| Compound | Space group | Case | Method | Remark | Result |
|---|---|---|---|---|---|
| amorphous ternary oxide containing indium and gallium in a mole ratio of 2 to 1 | - | O atom (neighbours In at 2.07 Å (which has 6 O), In at 2.09 Å (6 O), In at 2.13 Å (6 O)), undefected host, quenched structure no. 7, broadening width 1 eV, energies corrected to reproduce the experimental peak in ZnO | r²SCAN with a full core hole | such values missed their lab check; a learned potential made the glass | onset of the O K-edge absorption (where the cross-section reaches 0.25 Mb) 531.53 eV; centroid of the O K-edge absorption (over 528 to 548 eV) 538.57 eV; peak energy of the O K-edge absorption (1st of 2 peaks) 533.3 eV; peak energy of the O K-edge absorption (2nd of 2 peaks) 545.9 eV |
| Pt | Fm-3m | in tension along [111], other stresses relaxed | r2SCAN meta-GGA | a lower, probably false magnetic state was set aside; past the first instability in r2SCAN | stiffness of the softest long-wavelength acoustic wave (at 5% tensile strain) -5.7 GPa; stiffness of the softest long-wavelength acoustic wave (at 7.5% tensile strain) -22.6 GPa; stiffness of the softest long-wavelength acoustic wave (at 12.5% tensile strain) -41.0 GPa; stiffness of the softest long-wavelength acoustic wave (at 20% tensile strain) -52.9 GPa |
| Ga₂O₃ (amorphous) | - | O atom (bonded to 3 Ga; 2.64 Å from the defect) at an O vacancy holding two H (charge 0; as two H on metals; the missing O was bonded to 3 Ga; nearest metals Ga at 1.7 Å, Ga at 2.1 Å, Ga at 2.9 Å, Ga at 3.2 Å and Ga at 3.5 Å) | r2SCAN meta-GGA | such values missed their lab check; a learned potential made the glass | quadrupole coupling C_Q of ¹⁷O 5.97 MHz; field-gradient asymmetry η 0.47 |
| baddeleyite (ZrO₂) | - | substitutional germanium impurity at the zirconium site neighboring a substitutional strontium impurity at the zirconium site (GeZr–SrZr), charge -1, spin 1/2, about C1 symmetry, nucleus: Ge with 6 O at 1.85 to 2.05 Å, part of the defect, 2.92 Å from the atom with the most spin | DD-PBE0 on HSE06 geometries | this charge is never the stable one | quadrupole coupling eQVzz/h of ⁷³Ge 8.90 MHz; net spin on the atom (in its Voronoi cell) -0.005 electrons |
| reaction TiF4(g) + 3 SiH4(g) → TiSi2(s) + SiF4(g) + 6 H2(g) | - | - | rev-vdW-DF2 | this method missed its lab check, putting depositions too far uphill | electronic reaction energy -1.53 eV; reaction free energy with each gas at 1 bar (200 °C) -2.93 eV; reaction free energy with each gas at 1 bar (300 °C) -3.19 eV; reaction free energy with each gas at 1 bar (400 °C) -3.46 eV |
| interstitial B at the Σ5 (210)[001] symmetric tilt grain boundary in fcc Cu | - | 0.14 nm² of boundary per B atom, tensile test along the boundary normal at T = 0 K, in-plane lattice constants held fixed, 30-site bicrystal, shortest in-plane dimension 3.6 Å, boundary separation 12 Å | r2SCAN meta-GGA | not checked against measurements; usually a few % past an instability | ideal tensile strength (the highest normal stress) 21.6 GPa |
| a regular In-O bond near the interface of Al2O3 on In-terminated InP(001) | - | 0.5 Å into the amorphous Al2O3 from interface 1, the upper cation-terminated (001) face of InP against Al2O3, total charge 0, reaction: In-O + H2 → In-H + H-O | RPBE + transition-state theory with a kT/h prefactor | one path at one site in one model; the bonds that change differ from those named; may include a change elsewhere in the stack; not checked against measurements | log10 of the zero-point-corrected forward rate per second (at 125 °C) 10.6; log10 of the zero-point-corrected forward rate per second (at 400 °C) 11.7 |
| single Ta adatom at a close-packed step of fcc Co(100) | - | - | transition-state theory on r²SCAN+rVV10 with RPBE's prefactor | this method missed its lab check on barriers; the adatom is metastable, as it's lower once it enters or rearranges the surface | rate per path of hopping on the terrace (25 °C) 460 s⁻¹; rate per path of hopping on the terrace (100 °C) 38000 s⁻¹; rate per path of hopping on the terrace (250 °C) 5.8e+06 s⁻¹; rate per path of hopping on the terrace (400 °C) 9.5e+07 s⁻¹ |
| amorphous phase of Ta₃N₅ | - | one H2 molecule, at one cell's bottleneck, in a ring of 4 Ta and 4 N atoms, centred 1.9 Å from the nearest atom of the undisturbed glass, closest contact H to N 1.90 Å | r²SCAN+rVV10 | not checked against measurements; a learned potential made the glass; bonds of the glass change; for the intact gas, which may also react with the glass | barrier to permeation (highest point of the easiest path through the glass, relative to the free gas) 1.53 eV; barrier to diffusion (highest point of the easiest path through the glass, relative to the lowest site) 1.65 eV; zero-point correction to the barrier to permeation 0.19 eV |
| orthorhombic Sb2Se3 | Pnma | interstitial N, with the pure elements as reservoirs | rev-vdW-DF2 with HSE06 band edges | a lower state may be missing; not checked against measurements | formation energy with Fermi level in mid gap 1.84 eV; most stable charge with Fermi level in mid gap -1 e |
| MFM capacitor at V = 0 (film: Pca21 Hf₀.₅Zr₀.₅O₂ (001), both electrodes: TiN (111) with Ti termination) | - | cation-ordered alloy, 8 cation planes thick, rocksalt TiN coherently strained to the film, sharp interfaces, no domain walls, P with respect to cubic fluorite, hydrogen excess of 1/2 per outermost cation at the upper interface, P away from that interface | PBEsol on r²SCAN+rVV10 geometries | not checked against measurements; the film became distorted at an interface | out-of-plane electric field in the film (negative if it opposes the polarization) -3.0 MV/cm |
| bare Ge(100) slab with p(2×2) dimer buckling | - | surface Ge atom (bonded to H and 3 Ge; 0.4 Å below the adsorbate-free surface's top heavy atom) beside the adsorbed product of the step NH3 → NH2* + H* (NH3 dissociates at a bond to H), surface concentration Γ = 0.78 nm⁻² | r²SCAN+rVV10 | the product may have lower forms | bond length Ge-H 1.54 Å; shortest bond length Ge-Ge 2.46 Å; longest bond length Ge-Ge 2.54 Å |
| B2 Hf1 | P6/mmm, no. 191 | Li in solid solution, chemical potentials bounded by the elemental phases or spontaneous vacancy formation, competing compounds not considered | RPBE on r²SCAN geometries | not checked against measurements; may not be converged with the cell's size; this route is in doubt | equilibrium activation energy of diffusion as an interstitial, from its most stable site (Hf-rich) 4.98 eV; equilibrium activation energy of diffusion as an interstitial, from its most stable site (B-rich) 7.91 eV |
| reaction Al(hfac)* → Al* + hfac* on Al-terminated θ-CuAl2(001) precovered with 8.2 F per nm² | - | 1.83 nm² cell, hfac: hexafluoroacetylacetonate | harmonic transition-state theory on r²SCAN+rVV10//rev-vdW-DF2 | the same calculation in rev-vdW-DF2 missed its lab check on clean surfaces' barriers; the surface itself rearranges; the barrier may be too high, as the path starts above the reactants' lowest state; the layer rearranges into a higher form than its reference, and a lower one may exist; may include a further rebuilding of the surface | log10 of the forward rate constant in s⁻¹ (200 °C) -4.0; log10 of the forward rate constant in s⁻¹ (300 °C) -1.1; log10 of the forward rate constant in s⁻¹ (400 °C) 0.9 |
| 3C-SiC | F4̄3m, no. 216 | substitutional gold impurity at the silicon site (AuSi), 3C polytype, charge 0, spin 3/2, about Td symmetry, nucleus: Si with 4 C at 1.85 to 1.89 Å, 3.12 Å from the atom with the most spin, mean of 12 alike | PBEsol on HSE06 geometries | - | net spin on the atom (in its Voronoi cell) 0.022 electrons |
| N₂O* dissociation to NO* and N* on the Mo(110) surface with 2.3 preadsorbed EtCp ligands per nm² | - | surface cell area 1.75 nm² | r²SCAN+rVV10//rev-vdW-DF2 | the same calculation in rev-vdW-DF2 missed its lab check on clean surfaces' barriers; the clean surface's cell may differ in width; the clean surface's value is doubtful | energy of the transition state less that on the clean surface, both relative to the gas -0.26 eV |
| Zn-doped wurtzite BeO with Zn on 25% of cation sites | - | zero stress, single Be₃₆Zn₁₂O₄₈ SQS, homogeneous polarization switching via the nonpolar h-BN-like phase | HSE06 on r²SCAN+rVV10 geometries | not checked against measurements | switching barrier 237.6 meV per formula unit |
| wurtzite CdSe | - | interstitial iron (Feᵢ) | r²SCAN+rVV10 with HSE06 band edges | a lower state may be missing; a further charge may be stable | highest stable charge 2 e; lowest stable charge 0.00 e |
| monoclinic HfO₂ | P2₁/c, no. 14 | substitutional barium impurity at the hafnium site neighboring a vacancy on the oxygen sublattice (BaHf–VO), 3-fold Hf-coordinated O site, mean distance 2.08 Å, total magnetic moment 0 μB for q = -2 and 1 μB for q = -3 | HISS | such values missed their lab check | vertical photoionization energy (electron release from charge -3) 1.09 eV |
| amorphous Ga-Zn oxide (Ga:Zn = 1:5) | - | O atom (bonded to 4 Zn; 3.42 Å from the defect) at interstitial H (charge -1; as H on metal; nearest metals Zn at 1.7 Å, Zn at 1.8 Å, Zn at 2.8 Å, Zn at 3.3 Å and Zn at 3.4 Å) | r2SCAN meta-GGA | such values missed their lab check; a learned potential made the glass; usually not the lowest form at this charge | quadrupole coupling C_Q of ¹⁷O -2.79 MHz; field-gradient asymmetry η 0.27 |
| aqueous TaO(OH)₂-OTaO(OH)₂ + HF₂⁻ reaction (Ta–O cleavage, Ta₂O₅ cluster model) | - | 6 additional explicit water molecules, 1 M etchant, pathway in which the metal first binds the incoming group | ωB97M-V/C-PCM//B3LYP-D4 | this method missed its lab check; includes the metal's uptake of water; the metal may hold too few waters; forms with a further bridge, which can be much lower, were left out | Gibbs energy of the third intermediate relative to the separated reactants (with the bond whole and a new group other than water on the metal, 25 °C) -186.3 kJ/mol; Gibbs energy of the product complex relative to the separated reactants (25 °C) -198.9 kJ/mol |
| a bilayer of PtSSe (S-Pt-Se from the bottom) on PtS2 in AbC BaC stacking | - | sites lettered from the bottom, anions in capitals, strained to a common lattice | optB86b-vdW | not checked against measurements | electrostatic potential step (vacuum above minus below) 594.2 mV; interlayer shear mode of rigid layers 19.6 cm-1; interlayer breathing mode of rigid layers 29.9 cm-1 |
| reaction Ru(cymene)(tmm)* → Ru(tmm)* + cymene* on Ru(0001) precovered with 7.5 O per nm² | - | 1.59 nm² cell, cymene: p-cymene, tmm: trimethylenemethane | harmonic transition-state theory on optB88-vdW//rev-vdW-DF2 | the same calculation in rev-vdW-DF2 missed its lab check on clean surfaces' barriers; the path may rise further; only an estimate, as no saddle converged; may be too fast, as any rise to the separated fragments isn't counted | log10 of the forward rate constant in s⁻¹ (200 °C) -3.8; log10 of the forward rate constant in s⁻¹ (300 °C) -0.9; log10 of the forward rate constant in s⁻¹ (400 °C) 1.0 |
| ZrC | Fm-3m | Si migration by the vacancy mechanism, on Zr's site, paired with a vacancy of Zr | r2SCAN meta-GGA | not checked against measurements | solute-vacancy binding energy (positive if they attract) 2.74 eV |
| SiH₂CH₃ on Co/Si-terminated CoSi(100) with 3.4 preadsorbed CH₂CHCH₂ per nm² | - | surface cell area 1.17 nm² | rev-vdW-DF2 | the layer rearranges into a higher form than its reference, and a lower one may exist | shortest bond from adsorbate Si to surface Si 2.31 Å; shortest bond from adsorbate Si to surface Co 2.37 Å; shortest bond from adsorbate H to surface Co 1.60 Å; C-H bond length within the adsorbate 1.10 Å; C-Si bond length within the adsorbate 1.88 Å; longest Si-H bond length within the adsorbate 1.66 Å |
| an extra N atom in amorphous W2C | - | in one cell, at the highest saddle of the easiest endless path, with nearby atoms W 1.88, W 1.96, W 2.15, W 2.16 Å away, without zero-point energy | RPBE on rescaled r²SCAN geometries | not checked against measurements; the chain of hops may not join up in DFT; for H in metallic glasses such barriers are mostly above the measured ones; a learned potential made the glass | activation energy of permeation (per atom, from N2 gas) 1.76 eV |
| H₂(ads) → 2 H(ads) on the Ir(211) surface with a preadsorbed hfac coverage of 2.2 nm⁻² | - | 1.82 nm² cell, hfac: hexafluoroacetylacetonate | RPBE//rev-vdW-DF2 | the saddle is mainly another motion than the bond's breaking | reverse activation barrier from the separately adsorbed products 1.03 eV |
| reaction ScCp3* → Sc(cyclo[CCHCHCHCH])Cp2* + H* on Al/Sc-terminated Al3Sc(111) precovered with 2.5 CH3CH(CH2)CH3 per nm² | - | surface cell area 2.03 nm² | RPBE//rev-vdW-DF2 | the reactant is unbound in this method, so this means little | activation barrier from the adsorbed reactant 1.40 eV |
| Co(CO)₄ on Al/Co-terminated CoAl(110) with 4.4 preadsorbed CO per nm² | - | surface cell area 0.91 nm² | rev-vdW-DF2 | an adsorbed state may be short-lived; it may split as it lands | longest C-O bond length within the adsorbate 1.24 Å |
| gaseous Mg(iPr-amd) | - | name: (N,N'-diisopropylacetamidinato)magnesium | G0W0@ωB97X-D3(BJ)//ωB97X-D3(BJ) | not checked against measurements | binding energy of occupied level 19 (counted from the highest, with levels of like energy grouped) 18.7 eV; binding energy of occupied level 20 (counted from the highest, with levels of like energy grouped) 20.1 eV; binding energy of occupied level 21 (counted from the highest, with levels of like energy grouped) 22.3 eV; binding energy of occupied level 22 (counted from the highest, with levels of like energy grouped) 23.3 eV; binding energy of occupied level 23 (counted from the highest, with levels of like energy grouped) 23.4 eV; binding energy of occupied level 24 (counted from the highest, with levels of like energy grouped) 24.9 eV |
| SiHCl₃ adsorbed on fluorinated bixbyite Y₂O₃(111) with 3.1 bridging F per nm² | - | coverage 0.52 per nm², reacted: split into SiHCl2 (on O and Y) and Cl (on Y), 1 Si-Cl bond opened | HSE06-D3//r²SCAN+rVV10 | not checked against measurements; other products may be lower | reactive adsorption energy from the gas (negative if exothermic) -3.42 eV |
| 4H-SiC(112̄0)/SiO₂ interface structure | - | C atom (bonded to 1 C at 1.56 Å and 3 Si at 1.92 to 1.95 Å; 1.7 Å from the defect's centre; 2.4 Å into the 4H-SiC from the interface) at a Si vacancy (charge +1; spin moment 1 μB; 3.8 Å into the 4H-SiC from the interface) in a stack | PBEsol ΔSCF on HSE06 geometries | atoms' shifts narrowly missed their lab check; one small model of the interface; atoms move off their sites | initial-state part of the C 1s shift (relative to the same atom without the defect) 1.11 eV; final-state (screening) part of the C 1s shift (relative to the same atom without the defect) -0.11 eV |